GGA-PBEsol gives CsGaBr3 (P-1) a G_VRH of 2.86 GPa, a polycrystalline Young's modulus (Hill) of 7.61 GPa, a maximum zone-centre vibrational frequency of the computational cell of 301.4 1/cm, a Poisson's ratio (Voigt–Reuss–Hill average) of 0.330, a polycrystalline longitudinal elastic wave velocity vl of 1.720 km/s and a polycrystalline shear wave velocity of 0.867 km/s.
MACE-MPA-0 (machine-learned potential) gives Al2ScLuO6 (R3) a G_VRH of 94.90 GPa, a polycrystalline Young's modulus (Hill) of 237.8 GPa, a C11 of 354.7 GPa, a C12 of 159.7 GPa, a C13 of 80.72 GPa and a C33 of 191.9 GPa.
GGA-PBEsol predicts that In4BAs5 (I-4) has a G_VRH of 34.16 GPa, a polycrystalline Young's modulus (Hill) of 87.23 GPa, a C11 of 102.0 GPa, a C12 of 41.73 GPa, a C13 of 49.85 GPa and a C33 of 99.06 GPa.
PET-OMAD-S (machine-learned potential) predicts that NbAg3Se3Te (R3m) has a G_VRH of 11.94 GPa, a polycrystalline Young's modulus (Hill) of 30.82 GPa, a C11 of 42.78 GPa, a C12 of 16.73 GPa, a C13 of 18.20 GPa and a C33 of 31.26 GPa.
PET-OMAD-S (machine-learned potential) predicts that rock-salt GaTe (Fm-3m) has a G_VRH of 21.48 GPa, a polycrystalline Young's modulus (Hill) of 57.15 GPa, a C11 of 84.16 GPa, a C12 of 42.08 GPa, a C44 of 21.78 GPa and a Poisson's ratio (Voigt–Reuss–Hill average) of 0.330.
PET-MAD-S 1.6 (machine-learned potential) predicts that WSi5C6 (P3m1) has a G_VRH of 148.6 GPa, a polycrystalline Young's modulus (Hill) of 362.8 GPa, a C11 of 432.9 GPa, a C12 of 119.6 GPa, a C13 of 87.31 GPa and a C33 of 497.4 GPa.
GGA-PBEsol gives Mg2Hg2ZnSe5 (R3m) a G_VRH of 15.71 GPa, a polycrystalline Young's modulus (Hill) of 42.75 GPa, a C11 of 77.58 GPa, a C12 of 41.01 GPa and a C13 of 35.53 GPa.
PET-OMat-S (machine-learned potential) predicts that Rh2AuTi3 (P4/mmm) has a G_VRH of 50.90 GPa, a polycrystalline Young's modulus (Hill) of 138.0 GPa, a C11 of 218.9 GPa, a C12 of 113.5 GPa, a C13 of 136.4 GPa and a C33 of 220.8 GPa.
PET-OMAD-S (machine-learned potential) predicts that BiPtS (P2_13) has a G_VRH of 38.91 GPa, a polycrystalline Young's modulus (Hill) of 104.4 GPa, a C11 of 171.0 GPa, a C12 of 78.89 GPa, a C44 of 34.76 GPa and a Poisson's ratio (Voigt–Reuss–Hill average) of 0.341.
MACE-MPA-0 (machine-learned potential) gives GaZnMn2Ge2 (Cmcm) a G_VRH of 44.24 GPa, a polycrystalline Young's modulus (Hill) of 113.1 GPa, a maximum zone-centre vibrational frequency of the computational cell of 212.8 1/cm, an energy of mixing ΔE_mix (reference states: MnGaGe and MnZnGe, both in space group I4/mmm) of 4.301 meV/atom, a Poisson's ratio (Voigt–Reuss–Hill average) of 0.278 and a polycrystalline longitudinal elastic wave velocity vl of 4.465 km/s.
GGA-PBEsol predicts that GaIn2BSbP3 (Pmm2) has a G_VRH of 41.00 GPa, a polycrystalline Young's modulus (Hill) of 104.0 GPa, a maximum zone-centre vibrational frequency of the computational cell of 587.2 1/cm, an energy of mixing ΔE_mix (reference states: In2GaBSb4 and In2GaBP4, both in space group Pmm2) of 2.124 meV/atom, a Poisson's ratio (Voigt–Reuss–Hill average) of 0.268 and an empirically predicted hardness HV of 6.191 GPa.
PET-OMat-S (machine-learned potential) predicts that CuIr2Y2 (Immm) has a G_VRH of 36.83 GPa, a polycrystalline Young's modulus (Hill) of 100.3 GPa, a Poisson's ratio (Voigt–Reuss–Hill average) of 0.362, a polycrystalline longitudinal elastic wave velocity vl of 4.026 km/s, a polycrystalline shear wave velocity of 1.871 km/s and an elastic Debye temperature θD of 232.1 K.
MACE-MPA-0 (machine-learned potential) gives BaPd2Sn2 (C2/m) a G_VRH of 16.54 GPa, a polycrystalline Young's modulus (Hill) of 44.79 GPa, a Poisson's ratio (Voigt–Reuss–Hill average) of 0.354, a polycrystalline longitudinal elastic wave velocity vl of 3.131 km/s, a polycrystalline shear wave velocity of 1.490 km/s and an elastic Debye temperature θD of 168.0 K.
SG4 gives Sn3CaTe4 (Pm-3m) a G_VRH of 25.45 GPa, a polycrystalline Young's modulus (Hill) of 64.96 GPa, a maximum zone-centre vibrational frequency of the computational cell of 178.0 1/cm, a Poisson's ratio (Voigt–Reuss–Hill average) of 0.276, a polycrystalline longitudinal elastic wave velocity vl of 3.670 km/s and a polycrystalline shear wave velocity of 2.042 km/s.
Stillinger-Weber (force field) predicts that Hg4ZnSSe4 (Imm2) has a G_VRH of 21.85 GPa, a polycrystalline Young's modulus (Hill) of 58.33 GPa, a Poisson's ratio (Voigt–Reuss–Hill average) of 0.334, a polycrystalline longitudinal elastic wave velocity vl of 3.387 km/s, a polycrystalline shear wave velocity of 1.690 km/s and an elastic Debye temperature θD of 189.6 K.
GGA-PBEsol gives Ga5P2Sb3 (I-4m2) a G_VRH of 36.29 GPa, a polycrystalline Young's modulus (Hill) of 90.99 GPa, a C11 of 115.5 GPa, a C12 of 25.12 GPa, a C13 of 43.87 GPa and a C33 of 96.78 GPa.
PET-MAD-S 1.6 (machine-learned potential) predicts that AlCu4Y (F-43m) has a G_VRH of 44.54 GPa, a polycrystalline Young's modulus (Hill) of 116.7 GPa, a C11 of 141.6 GPa, a C12 of 83.14 GPa, a C44 of 59.09 GPa and a Poisson's ratio (Voigt–Reuss–Hill average) of 0.310.
PET-OMat-S (machine-learned potential) gives Pd5V (Cmmm) a G_VRH of 71.88 GPa, a polycrystalline Young's modulus (Hill) of 189.4 GPa, a Poisson's ratio (Voigt–Reuss–Hill average) of 0.318, a polycrystalline longitudinal elastic wave velocity vl of 4.979 km/s, a polycrystalline shear wave velocity of 2.574 km/s and an elastic Debye temperature θD of 348.9 K.
PET-OMAD-S (machine-learned potential) predicts that ZnTi5 (P4/mmm) (remark: doubtful: it relaxed to a cell whose proportions differ from the given one's by over 8%) has a G_VRH of 31.92 GPa, a polycrystalline Young's modulus (Hill) of 86.56 GPa, a C11 of 149.9 GPa, a C12 of 56.37 GPa, a C13 of 87.56 GPa and a C33 of 141.5 GPa.
GGA-PBEsol predicts that AgTi6Ge (P-6m2) has a G_VRH of 48.24 GPa, a polycrystalline Young's modulus (Hill) of 129.0 GPa, a C11 of 194.7 GPa, a C12 of 116.0 GPa, a C13 of 84.11 GPa and a C33 of 233.9 GPa.
PET-MAD-S 1.6 (machine-learned potential) predicts that SnSi4Ge2C3 (Cm) has a G_VRH of 84.36 GPa, a polycrystalline Young's modulus (Hill) of 208.0 GPa, a maximum zone-centre vibrational frequency of the computational cell of 757.1 1/cm, an energy of mixing ΔE_mix (reference states: SnSi4Ge5 and SnSi4C5, both in space group Imm2) of 315.2 meV/atom, a Poisson's ratio (Voigt–Reuss–Hill average) of 0.233 and an empirically predicted hardness HV of 12.74 GPa.
PET-MAD-S 1.6 (machine-learned potential) predicts that Cs2Li4AsSb (Pmm2) has a G_VRH of 11.34 GPa, a polycrystalline Young's modulus (Hill) of 27.67 GPa, a Poisson's ratio (Voigt–Reuss–Hill average) of 0.221, a polycrystalline longitudinal elastic wave velocity vl of 3.031 km/s, a polycrystalline shear wave velocity of 1.815 km/s and an elastic Debye temperature θD of 193.3 K.
SevenNet-l3i5 (machine-learned potential) gives Lu2BiTe (R-3m) a G_VRH of 19.72 GPa, a polycrystalline Young's modulus (Hill) of 51.96 GPa, a C11 of 76.93 GPa, a C12 of 30.56 GPa, a C13 of 40.30 GPa and a C33 of 54.10 GPa.
PET-MAD-S 1.6 (machine-learned potential) gives BaSn3Te4 (Cmmm) a G_VRH of 19.68 GPa, a polycrystalline Young's modulus (Hill) of 50.15 GPa, a Poisson's ratio (Voigt–Reuss–Hill average) of 0.274, a polycrystalline longitudinal elastic wave velocity vl of 3.283 km/s, a polycrystalline shear wave velocity of 1.831 km/s and an elastic Debye temperature θD of 184.7 K.